Simulation summary

formula	space group	case	method	remark	result
Nb2Se	C2/m	r2SCAN structure, axes b < c < a	LAK + Boltzmann transport with a constant mean free path	the same calculation in r2SCAN missed its lab check	ordinary ⟨RH⟩ (295 K, B → 0, orientation average) -6.47 ×10⁻¹⁰ m³/C
Zr2InN	P63/mmc, hexagonal	r2SCAN lattice parameters and atomic positions	r²SCAN with spin–orbit coupling + Boltzmann transport with a constant relaxation time	the same calculation in r2SCAN missed its lab check on Hall coefficients for a constant mean free path	ordinary Hall coefficient for B ∥ a and ωcτ ≪ 1 at 295 K (RH < 0 for electrons) -6.77 ×10⁻¹⁰ m³/C; low-field ordinary RH (295 K, H ∥ c) -4.12 ×10⁻¹⁰ m³/C; ordinary ⟨RH⟩ (295 K, B → 0, orientation average) -5.89 ×10⁻¹⁰ m³/C
AgCdSb	F-43m, cubic	r2SCAN lattice parameters and atomic positions	PBEsol + Boltzmann transport with a constant relaxation time	the same calculation in r2SCAN missed its lab check on Hall coefficients for a constant mean free path; without dispersion, so weakly bound layers or chains may lie too far apart; the mean Hall coefficient's sign depends on the scattering that is assumed	ordinary Hall coefficient R0 in the weak-field limit at 295 K (negative for electron-like carriers) -1.46 ×10⁻¹⁰ m³/C
AuCu3-type ScIn3	Pm-3m, cubic	-	PBEsol + Boltzmann transport with electron-phonon scattering	the same calculation in r2SCAN missed its lab check on Hall coefficients for a constant mean free path	ordinary Hall coefficient R0 in the weak-field limit at 295 K (negative for electron-like carriers) -3.53 ×10⁻¹⁰ m³/C; μ_Hall (T = 295 K, e-ph scattering only) 25 cm2/V·s
D023-ZrGa3	-	r2SCAN lattice parameters and atomic positions	r²SCAN + Boltzmann transport with a constant mean free path	this method missed its lab check; so anisotropic that a polycrystal's value can lie far from the mean	ordinary Hall coefficient for B ∥ a and ωcτ ≪ 1 at 295 K (RH < 0 for electrons) -1.40 ×10⁻¹⁰ m³/C; low-field ordinary RH (295 K, H ∥ c) -0.684 ×10⁻¹⁰ m³/C; ordinary ⟨RH⟩ (295 K, B → 0, orientation average) -1.16 ×10⁻¹⁰ m³/C
Y3Ni6Ga2	Im-3m	r2SCAN structure	PBEsol + Boltzmann transport with a constant mean free path	the same calculation in r2SCAN missed its lab check	ordinary Hall coefficient R0 in the weak-field limit at 295 K (negative for electron-like carriers) -1.51 ×10⁻¹⁰ m³/C
ScCu2Si2	I4/mmm	r2SCAN structure	HSE06 + Boltzmann transport with a constant relaxation time	the same calculation in r2SCAN missed its lab check on Hall coefficients for a constant mean free path	ordinary Hall coefficient for B ∥ a and ωcτ ≪ 1 at 295 K (RH < 0 for electrons) 1.88 ×10⁻¹⁰ m³/C; low-field ordinary RH (295 K, H ∥ c) 0.359 ×10⁻¹⁰ m³/C; ordinary ⟨RH⟩ (295 K, B → 0, orientation average) 1.38 ×10⁻¹⁰ m³/C
CoPtO2	R-3m	r2SCAN structure	PBEsol + Boltzmann transport with a constant relaxation time	the same calculation in r2SCAN missed its lab check on Hall coefficients for a constant mean free path; the mean Hall coefficient's sign depends on the scattering that is assumed; may not be converged; so anisotropic that a polycrystal's value can lie far from the mean; numerically unsure, as it hardly conducts in one direction	ordinary Hall coefficient for B ∥ a and ωcτ ≪ 1 at 295 K (RH < 0 for electrons) 27.6 ×10⁻¹⁰ m³/C; low-field ordinary RH (295 K, H ∥ c) -2.26 ×10⁻¹⁰ m³/C; ordinary ⟨RH⟩ (295 K, B → 0, orientation average) 17.7 ×10⁻¹⁰ m³/C
LaCu2Si2	I4/mmm, tetragonal	r2SCAN lattice parameters and atomic positions	HSE06 + Boltzmann transport with a constant relaxation time	the same calculation in r2SCAN missed its lab check on Hall coefficients for a constant mean free path	ordinary Hall coefficient for B ∥ a and ωcτ ≪ 1 at 295 K (RH < 0 for electrons) 3.30 ×10⁻¹⁰ m³/C; low-field ordinary RH (295 K, H ∥ c) 0.991 ×10⁻¹⁰ m³/C; ordinary ⟨RH⟩ (295 K, B → 0, orientation average) 2.53 ×10⁻¹⁰ m³/C
CsCl-type ScRu	-	r2SCAN lattice parameters and atomic positions	LAK + Boltzmann transport with a constant relaxation time	the same calculation in r2SCAN missed its lab check on Hall coefficients for a constant mean free path	ordinary Hall coefficient R0 in the weak-field limit at 295 K (negative for electron-like carriers) 0.477 ×10⁻¹⁰ m³/C
SrPtGe	P213, cubic	r2SCAN lattice parameters and atomic positions	r²SCAN with spin–orbit coupling + Boltzmann transport with a constant mean free path	the same calculation in r2SCAN missed its lab check	ordinary Hall coefficient R0 in the weak-field limit at 295 K (negative for electron-like carriers) 10.9 ×10⁻¹⁰ m³/C
Pt5Ga3	Cmmm, orthorhombic	r2SCAN-relaxed structure, c < a < b	r²SCAN with spin–orbit coupling + Boltzmann transport with a constant relaxation time	the same calculation in r2SCAN missed its lab check on Hall coefficients for a constant mean free path; the lattice has imaginary phonons at 295 K in one or more functionals; so anisotropic that a polycrystal's value can lie far from the mean	ordinary Hall coefficient for B ∥ a and ωcτ ≪ 1 at 295 K (RH < 0 for electrons) -1.13 ×10⁻¹⁰ m³/C; initial slope dρ_H/dB of the ordinary Hall resistivity for B ∥ b at 295 K (negative if electron-like) -1.96 ×10⁻¹⁰ m³/C; low-field ordinary RH (295 K, H ∥ c) -0.223 ×10⁻¹⁰ m³/C; ordinary ⟨RH⟩ (295 K, B → 0, orientation average) -1.10 ×10⁻¹⁰ m³/C
LaAuGe	P63mc	r2SCAN structure	r²SCAN + Boltzmann transport with a constant relaxation time	this method missed its lab check on Hall coefficients for a constant mean free path; the mean Hall coefficient's sign depends on the scattering that is assumed; so anisotropic that a polycrystal's value can lie far from the mean	ordinary Hall coefficient for B ∥ a and ωcτ ≪ 1 at 295 K (RH < 0 for electrons) 71.7 ×10⁻¹⁰ m³/C; low-field ordinary RH (295 K, H ∥ c) 98.7 ×10⁻¹⁰ m³/C; ordinary ⟨RH⟩ (295 K, B → 0, orientation average) 80.7 ×10⁻¹⁰ m³/C
γ-TiCu	P4/nmm, tetragonal	-	RPBE + Boltzmann transport with electron-phonon scattering	the same calculation in r2SCAN missed its lab check on Hall coefficients for a constant mean free path	ordinary Hall coefficient for B ∥ a and ωcτ ≪ 1 at 295 K (RH < 0 for electrons) 0.881 ×10⁻¹⁰ m³/C; low-field ordinary RH (295 K, H ∥ c) 0.579 ×10⁻¹⁰ m³/C; ordinary ⟨RH⟩ (295 K, B → 0, orientation average) 0.781 ×10⁻¹⁰ m³/C; μ_Hall (295 K, e-ph scattering only, from direction-averaged quantities) 4.1 cm2/V·s
YGa2	P6/mmm, hexagonal	r2SCAN lattice parameters and atomic positions	r²SCAN + Boltzmann transport with a constant relaxation time	this method missed its lab check on Hall coefficients for a constant mean free path; the lattice has imaginary phonons at 295 K in one or more functionals	ordinary Hall coefficient for B ∥ a and ωcτ ≪ 1 at 295 K (RH < 0 for electrons) 1.85 ×10⁻¹⁰ m³/C; low-field ordinary RH (295 K, H ∥ c) 3.52 ×10⁻¹⁰ m³/C; ordinary ⟨RH⟩ (295 K, B → 0, orientation average) 2.41 ×10⁻¹⁰ m³/C
orthorhombic PtSi	-	r2SCAN cell and atomic positions, with c > a > b	PBEsol + Boltzmann transport with a constant mean free path	the same calculation in r2SCAN missed its lab check; the lattice has imaginary phonons at 295 K in one or more functionals; the mean Hall coefficient's sign depends on the scattering that is assumed	ordinary Hall coefficient for B ∥ a and ωcτ ≪ 1 at 295 K (RH < 0 for electrons) 1.22 ×10⁻¹⁰ m³/C; initial slope dρ_H/dB of the ordinary Hall resistivity for B ∥ b at 295 K (negative if electron-like) -3.96 ×10⁻¹⁰ m³/C; low-field ordinary RH (295 K, H ∥ c) 0.510 ×10⁻¹⁰ m³/C; ordinary ⟨RH⟩ (295 K, B → 0, orientation average) -0.746 ×10⁻¹⁰ m³/C
ThCr2Si2-type BaRu2As2	I4/mmm, tetragonal	r2SCAN lattice parameters and atomic positions	HSE06 + Boltzmann transport with a constant mean free path	the same calculation in r2SCAN missed its lab check	ordinary Hall coefficient for B ∥ a and ωcτ ≪ 1 at 295 K (RH < 0 for electrons) 8.13 ×10⁻¹⁰ m³/C; low-field ordinary RH (295 K, H ∥ c) -10.1 ×10⁻¹⁰ m³/C; ordinary ⟨RH⟩ (295 K, B → 0, orientation average) 2.06 ×10⁻¹⁰ m³/C
La4CoCd	F-43m	r2SCAN structure	PBEsol + Boltzmann transport with a constant relaxation time	the same calculation in r2SCAN missed its lab check on Hall coefficients for a constant mean free path	ordinary Hall coefficient R0 in the weak-field limit at 295 K (negative for electron-like carriers) -13.3 ×10⁻¹⁰ m³/C
KBi2	Fd-3m	r2SCAN structure	r²SCAN with spin–orbit coupling + Boltzmann transport with a constant relaxation time	the same calculation in r2SCAN missed its lab check on Hall coefficients for a constant mean free path; without dispersion, so weakly bound layers or chains may lie too far apart	ordinary Hall coefficient R0 in the weak-field limit at 295 K (negative for electron-like carriers) -1.10 ×10⁻¹⁰ m³/C
Pd5SnSi	P4/mmm, tetragonal	r2SCAN lattice parameters and atomic positions	r²SCAN + Boltzmann transport with a constant relaxation time	this method missed its lab check on Hall coefficients for a constant mean free path	ordinary Hall coefficient for B ∥ a and ωcτ ≪ 1 at 295 K (RH < 0 for electrons) 7.61 ×10⁻¹⁰ m³/C; low-field ordinary RH (295 K, H ∥ c) 2.74 ×10⁻¹⁰ m³/C; ordinary ⟨RH⟩ (295 K, B → 0, orientation average) 5.99 ×10⁻¹⁰ m³/C
cubic perovskite SrNbO3	Pm-3m	r2SCAN structure	r²SCAN with spin–orbit coupling + Boltzmann transport with a constant mean free path	the same calculation in r2SCAN missed its lab check	ordinary Hall coefficient R0 in the weak-field limit at 295 K (negative for electron-like carriers) -3.09 ×10⁻¹⁰ m³/C
Ba5Al5Pb	P-6m2	r2SCAN structure	LAK + Boltzmann transport with a constant relaxation time	the same calculation in r2SCAN missed its lab check on Hall coefficients for a constant mean free path	ordinary Hall coefficient for B ∥ a and ωcτ ≪ 1 at 295 K (RH < 0 for electrons) 9.85 ×10⁻¹⁰ m³/C; low-field ordinary RH (295 K, H ∥ c) -13.4 ×10⁻¹⁰ m³/C; ordinary ⟨RH⟩ (295 K, B → 0, orientation average) 2.10 ×10⁻¹⁰ m³/C
Lu3Ni6Si2	Im-3m, cubic	r2SCAN lattice parameters and atomic positions	LAK + Boltzmann transport with a constant relaxation time	the same calculation in r2SCAN missed its lab check on Hall coefficients for a constant mean free path	ordinary Hall coefficient R0 in the weak-field limit at 295 K (negative for electron-like carriers) -24.3 ×10⁻¹⁰ m³/C
BaAg2Ge2	I4/mmm, tetragonal	r2SCAN lattice parameters and atomic positions	r²SCAN + Boltzmann transport with a constant relaxation time	this method missed its lab check on Hall coefficients for a constant mean free path	ordinary Hall coefficient for B ∥ a and ωcτ ≪ 1 at 295 K (RH < 0 for electrons) 0.419 ×10⁻¹⁰ m³/C; low-field ordinary RH (295 K, H ∥ c) -0.517 ×10⁻¹⁰ m³/C; ordinary ⟨RH⟩ (295 K, B → 0, orientation average) 0.107 ×10⁻¹⁰ m³/C